Task: estimate the r2SCAN meta-GGA result for an O atom (neighbours Ga at 1.87 Å (which has 4 O), Ga at 1.94 Å (4 O), Zn at 2.06 Å (4 O), Ga at 2.26 Å (5 O); 2.4 Å from the defect) at an O vacancy (charge +1; the missing O was bonded to 3 Ga; nearest metals Ga at 1.9 Å, Ga at 2.1 Å, Ga at 2.4 Å, Ga at 2.4 Å and Ga at 3.2 Å) in amorphous Ga-Zn oxide (Ga:Zn = 5:1) (remark: a learned potential made the glass; this form is never the stable one in HSE06).
Answer: atomic s spin population ρs in the PAW sphere 0.006 electrons and p spin population ρp inside the atom's PAW sphere 0.074 electrons

Q: What does r2SCAN meta-GGA give for substitutional cadmium on the aluminum site (Cd_Al) in sapphire (Al₂O₃) (lowest formation energy configuration for each q) (remark: not checked against measurements)?
A: The relaxation volume in charge state 0 is 11.2 Å3.

Q: What does r²SCAN+rVV10 give for a wurtzite Al₀.₆₇Sc₀.₃₃N(0001) thin-film capacitor with its top and bottom Pt(111) electrodes shorted together (8 cation planes thick, ordered alloy with zigzag chains of the rarer cation, fcc Pt strained to fit the film, abrupt single-domain model, with 2/3 N added for each outermost cation at its top interface, polarized away from the top interface) (remark: not checked against measurements; an electrode reconstructed)?
A: The out-of-plane polarization ratio P_mid-film/P_bulk is 99 %.

Task: estimate the r²SCAN + SOC result for C49 ZrSi₂ (remark: not checked against measurements).
Answer: areal ballistic conductance for transport normal to the (111) plane 0.340 ×10¹⁵ S/m² and orientation-averaged ballistic conductance per unit area 0.310 ×10¹⁵ S/m²

Task: estimate the optB88-vdW//rev-vdW-DF2 result for breakdown of CH₃CO already adsorbed on molybdenum (110) into CH₃* and CO* (remark: the same calculation in rev-vdW-DF2 missed its lab check).
Answer: activation barrier relative to the adsorbed reactant 1.39 eV

Q: What does r2SCAN meta-GGA give for interstitial Mg in amorphous SiBCN containing 8% H (averaged over cells with only the lowest-energy site of each counted) (remark: not checked against measurements; the glass is a bond-switching model; the guest binds to a flaw of the glass in some cells; a charge between them is left out, as it didn't stay on the guest)?
A: The transition level ε(2+/0) measured from the VBM is 0.08 eV.

Q: What does transition-state theory on CCSD(T)//PBE0-D3(BJ) give for the gas-phase reaction Si(NMe2)3(NEtMe) → SiH(NMe2)3 + MeN=CHMe (remark: not checked against measurements)?
A: The lg(k∞/s⁻¹) at T = 200 °C is -22.1, the lg(k∞/s⁻¹) at T = 300 °C is -16.0 and the lg(k∞/s⁻¹) at T = 400 °C is -11.7.

Q: What does r²SCAN-D4/SMD//B3LYP-D4 with 12 explicit outer waters give for the aqueous conversion of [Ti(OH)₄(H₂O)₂] and C₆H₈O₇ into [Ti(C₆H₅O₇)(OH)(H₂O)₂] with elimination of 3 H₂O (ligand, in any protonation state: citrate) (remark: not checked against measurements, and ωB97M-V/SMD's mean absolute error on binding constants is 1.8 log units)?
A: The common logarithm of the reaction equilibrium constant at 25 °C is 12.5.

Task: estimate the ωB97M-V/SMD//B3LYP-D4 result for the wet-etch step in which HF in water breaks the In-N bond of the InN cluster model In(OH)F(H₂O)-NHIn(OH)₂(H₂O) (explicit solvation by 3 further H2O, 1 mol dm⁻³ etchant, mechanism in which the metal first coordinates the new ligand) (remark: this method missed its lab check; includes the metal's uptake of water; the metal may hold too few waters; forms with a further bridge, which can be much lower, were left out).
Answer: G_rel of the reactant complex (RC) at 25 °C, with the infinitely separated reactants set to zero -56.1 kJ mol⁻¹, G(TS1) − G(separated reactants) for In-F formation and In-O cleavage at 25 °C -22.0 kJ mol⁻¹, ΔG of the intermediate vs. separated reactants (bond intact, new ligand other than H2O on the metal, 25 °C) -66.1 kJ mol⁻¹, relative Gibbs energy of TS2 (In-N cleavage and H transfer, 25 °C, separated reactants = 0) -6.5 kJ mol⁻¹ and relative Gibbs energy of the post-reaction complex (25 °C, separated reactants as zero) -66.1 kJ mol⁻¹

Q: What does ωB97M-V//ωB97X-D3(BJ) give for the gas-phase dissociative ionization e⁻ + TiCl4(OH2) → TiCl4⁺ + H2O + 2 e⁻ (remark: not checked against measurements)?
A: The thermochemical reaction threshold ΔE(0 K) is 11.64 eV.

Q: What does rev-vdW-DF2 on r²SCAN+rVV10 geometries give for one Ar atom in amorphous SiCN:H dielectric whose H atomic fraction is 21% (represented by Si₄₆N₃₂C₂₆H₂₈) (guest in the most stable position of one cell, its centre 2.52 Å from the nearest atom of the empty glass, nearest guest–host pair Ar–H at 2.58 Å) (remark: not checked against measurements; the glass is a bond-switching model)?
A: The solution energy E_sol (gas-phase reference, negative = bound) is -0.13 eV.

Q: What does DD-PBE0 give for (O₂)_i in a-GaZnO (Ga:Zn = 1:5) (εF at the CBM, chemical potential taken from O₂ gas) (remark: a learned potential made the glass; not checked against measurements, and a related check on crystals missed; without dispersion)?
A: The standard deviation of the energy of formation at charge 0 across sites neighbouring voids is 0.33 eV, the standard deviation of the energy of formation at charge -1 across sites neighbouring voids is 0.41 eV and the standard deviation of the energy of formation at charge -2 across sites neighbouring voids is 0.37 eV.

Task: estimate the ωB97M-V//r²SCAN+rVV10 result for the reaction GeCl2(g) → GeCl2* (addition to dangling bonds; the Ge atom bridges the two sites) at the two atoms of one dimer (bare Ge and bare Ge) on otherwise Cl-terminated Si(001)-(2×1) (cell cross-section 2.36 nm² parallel to the surface) (remark: not checked against measurements; one of the step's bonds has already formed).
Answer: adsorption energy before reaction (negative if bound) -0.77 eV

Task: estimate the scalar-relativistic r²SCAN result for the isolated neutral Tc–Rh diatomic system (lowest-energy state found, separate α and β spatial orbitals).
Answer: S² expectation value at an internuclear distance of 1.3 Å 2.01, S² expectation value at an internuclear distance of 1.4 Å 0.54, S² expectation value at an internuclear distance of 1.5 Å 0.46, S² expectation value at an internuclear distance of 1.6 Å 0.44, S² expectation value at an internuclear distance of 1.8 Å 6.16 and S² expectation value at an internuclear distance of 2 Å 6.34

Task: estimate the ωB97M-V/SMD//B3LYP-D4 result for the aqueous cleavage of the Si-O bond of Si(CH2Cl)(OH)2-OSiH3 (a cluster model of a low-k film or a silane's monolayer) by OH⁻ (3 further explicit waters, etchant at 1 mol/L, associative path) (remark: this method missed its lab check).
Answer: G_rel of the reactant complex (RC) at 25 °C, with the infinitely separated reactants set to zero -13.0 kJ mol⁻¹, ΔG at 25 °C from the separated reactants to the first transition state (Si–O bond formation with hydrogen transfer) 41.0 kJ mol⁻¹, ΔG(separated reactants → intermediate adduct) at 25 °C 4.4 kJ mol⁻¹, Gibbs free energy of TS2 (Si–O bond cleavage) relative to the separated reactants at 25 °C 28.5 kJ mol⁻¹ and relative Gibbs energy of the post-reaction complex (25 °C, separated reactants as zero) -14.8 kJ mol⁻¹

Task: estimate the r²SCAN with HSE06 band edges result for substitutional potassium on the germanium site (K_Ge) in GeSi₃ in P4̄m2 (alloy with an ordered atomic arrangement) (remark: a further charge may be stable; this method missed its lab check).
Answer: highest stable charge state 0.00 e and lowest stable charge state -1 e